Computed values

When F at an interstitial site (F_i) in alpha-GeSe (space group Pnma) is calculated with DD-RSH-CAM (remark: this charge state isn't settled), the d_min(F–Ge), q = +1 is 1.72 Å and the d_min(F–Ge), q = -1 is 1.77 Å.